{"formula": "amorphous InGaZnO_x (In/Ga/Zn molar ratio 2/1/2)", "case": "interstitial H (charge 0; as H on metal; nearest metals Zn at 1.7 Å, Ga at 3.0 Å, Zn at 3.4 Å, In at 3.4 Å and In at 3.5 Å)", "xc": "LAK on r2SCAN geometries", "remark": "not checked against measurements; a learned potential made the glass; the structure isn't a minimum in HSE06; this form is never the stable one in HSE06", "second-moment width √M2 of the full In, Ga and H ESR hyperfine envelope [mT]": 17.4, "second-moment width √M2 of the full In, Ga and H ESR hyperfine envelope omitting the nucleus with the largest share of M2 [mT]": 5.9, "fractional spin participation ratio in a supercell of approximately 160 atoms": 0.037}
{"formula": "gaseous [BMe2(OiPr)]2", "xc": "PBE0-D3(BJ)", "permanent electric dipole moment [D]": 0.31, "HOMO level [eV]": -7.97, "calculated ΔE_HOMO-LUMO [eV]": 7.73, "ZPE correction to the electronic energy [kJ/mol]": 930.3, "S°_298 [J/(mol K)]": 624, "harmonic ν̃ of the most intense IR band [cm^-1]": 1394}
{"formula": "anation of [Ru(H2O)6]³⁺ by HO2⁻ in aqueous medium to yield [Ru(HO2)(H2O)5]²⁺ and H2O", "case": "ligand, in any protonation state: peroxide", "xc": "ωB97M-V/SMD//B3LYP-D4 with 12 explicit outer waters", "remark": "this method missed its lab check; the method's mean absolute error on like measurements is 1.8 log units", "log K for binding at 25 °C": 13.6, "standard Gibbs free energy of reaction at 25 °C [kJ/mol]": -77.8}
{"formula": "m-phase HfO2 (P21/c) containing lanthanum at 6.25% and tantalum at 6.25% of all cations", "case": "εxx = εyy = -2% referred to the polar phase's (001) plane, this phase's own lowest-energy orientation, one SQS realization, Hf28La2Ta2O64", "xc": "r2SCAN+rVV10", "cell volume per cation [Å^3]": 34.00, "mean in-plane stress (tensile positive) [GPa]": -9.6}
{"formula": "Zn_Mo defect 1.7 Å beneath the Si-terminated hexagonal MoSi2(10-11) surface", "case": "off-site relaxation of Zn", "xc": "r2SCAN+rVV10 on rescaled rev-vdW-DF2 geometries", "remark": "the same calculation in rev-vdW-DF2 missed its lab check on pure metals", "E_sub (Zn replacing Mo, solid Zn and Mo as references) [eV]": 2.11, "segregation energy ΔE_seg referenced to a like site 4.6 Å beneath the surface (negative values favour this site) [eV]": -1.48}
{"formula": "BH2N(C(CH3)(NCH3))(CH3)* on Rh(111)", "xc": "r2SCAN+rVV10//rev-vdW-DF2", "remark": "the same calculation in rev-vdW-DF2 missed its lab check; the slab's lower magnetic state isn't used", "adsorbate binding energy (negative = attractive) [eV]": -3.41, "ΔE_form (ref. BH3(g), NH3(g), CH4(g), H2(g)) [eV]": 0.37}
{"formula": "InGaZnO4 in the amorphous state", "case": "O atom (bonded to 2 In and 1 Ga; 3.31 Å from the defect) at an O vacancy (charge 0; the missing O was bonded to 1 In and 2 Ga; nearest metals Ga at 1.9 Å, In at 2.2 Å, Ga at 3.0 Å, In at 3.0 Å and Zn at 3.5 Å)", "xc": "LAK on r2SCAN geometries", "remark": "such values missed their lab check; a learned potential made the glass; includes a lasting rearrangement of the glass", "¹⁷O C_Q [MHz]": 4.69}
{"formula": "monolayer H-MoTe2 on a polar monolayer of α-In2Se3-type Ga2S3", "case": "1×1 on 1×1 cells, the polar layer strained to fit, as the polar layer's dipole switches from away from H-MoTe2 to toward it", "xc": "r2SCAN+rVV10", "remark": "not checked against measurements", "change in areal energy density [meV/Å²]": 1.31, "variation of the out-of-plane electrostatic potential step Δφ (upper vacuum minus lower vacuum) [V]": 3.095, "change in the valence band offset (H-MoTe2's edge minus the polar layer's) [eV]": -1.477, "change in the mean electrostatic potential at H-MoTe2's atoms relative to the polar layer's [V]": 1.462}
{"formula": "the gas-phase reaction GeMe(NH2)3 → GeMe(NH2)2 + NH2", "xc": "CCSD(T)//PBE0-D3(BJ)", "remark": "not checked against measurements", "bond dissociation enthalpy at 298 K [kJ/mol]": 372.8}
{"formula": "clean Al(111)", "case": "surface Al atom (bonded to 12 Al; 2.3 Å below the surface's top heavy atom; one of 16 alike)", "xc": "r2SCAN on r2SCAN+rVV10 geometries", "ground-state QTAIM charge of Al [e]": -0.01, "Q_Bader of Al (final state, incl. core-hole charge) [e]": -1.67}
{"formula": "zinc-blende GeSi", "case": "vanadium at the Si position, ordered structure, charge state -1, 2 unpaired electrons, free-carrier scattering neglected, defect concentration 1 × 10²⁰ cm⁻³", "xc": "r2SCAN + T-matrix and Boltzmann transport", "remark": "this method missed its lab check on dopants that give free carriers; leaves out scattering by the defect's spin or reorientation; the real, disordered material conducts heat much less well", "mean phonon-defect scattering rate at 0.5 THz (mass perturbation only) [ns⁻¹]": 0.00097, "mean phonon-defect scattering rate at 1 THz (mass perturbation only) [ns⁻¹]": 0.017, "mean phonon-defect scattering rate at 1.5 THz (mass perturbation only) [ns⁻¹]": 0.10, "mean phonon-defect scattering rate at 2 THz (mass perturbation only) [ns⁻¹]": 0.48, "mean phonon-defect scattering rate at 3 THz (mass perturbation only) [ns⁻¹]": 5.8, "mean phonon-defect scattering rate at 4 THz (mass perturbation only) [ns⁻¹]": 3.9}
{"formula": "amorphous SiO2 with 4.1 OH per nm²", "case": "pyridine adsorbed, 1.45 nm² cell, gas at 10 Pa", "xc": "transition-state theory on HSE06-D3(BJ)//r2SCAN+rVV10", "remark": "not checked against measurements; one patch of a glass that a learned potential made; the slab has a lower form", "log10 of the equilibrium fractional coverage of the molecular (non-dissociated) precursor state at 250 °C, ignoring its reactions": -0.9}